Computed values

HSE06@PBE gives CsRbBr₂ (No. 166) a calculated bandgap of 5.30 eV.
PBEsol gives AlH₃ (No. 167) (-2.4% biaxial strain in (0001), no Poisson relaxation) an electron band mass of 0.32 m_0.
PBE gives Pb₂ZrHfO₆ (No. 160) a ΔEf of -2.55 eV/atom.
PBE+rVV10L gives MnFe₅Sn₂Ge₂ (No. 8) (+1% axial strain in the [100] direction) a near-Fermi-level density of states (DOS, window half-width ≈ 0.2 eV) of 0.535 states/eV per atom, a spin polarization P close to the Fermi level of -4.19 % and a largest atomic spin magnetic moment of 2.189 μ_B.
MEAM (force field) gives Co₄Cu (No. 8) (-2% axial strain in the [100] direction) a V/N of 11.2 Å³ per atom.
MEAM (force field) predicts that MnFe₂ (No. 12) (-2.4% axial strain in the [001] direction) (remark: doubtful) has a V/N of 11.9 Å³ per atom.
PBEsol gives CdIn₂Se₄ (No. 121) (+1.2% (001) biaxial strain) a V/N of 28.3 Å³ per atom.
PBE gives LiTi₃O₄ (No. 65) (at a pressure of 20 GPa) a calculated bandgap of 0.00 eV.
PBE predicts that Cd₂SeTe (No. 115) has a V/N of 33.0 Å³ per atom.
PBEsol gives a free-standing 2D crystal of GeSb₂Se₄ (remark: doubtful) a CBM depth below vacuum of 4.81 eV.
r2SCAN predicts that In₂Sn₂O₇ (No. 227) (at a pressure of 6 GPa) has a hole effective mass (harmonic mean over directions) of 0.885 m_0.
revPBE predicts that SnSi₃ (No. 115) (+2.25% axial strain in the [110] direction) (remark: without LO-TO splitting) has a highest-frequency Γ mode without LO–TO splitting of 429 cm-1.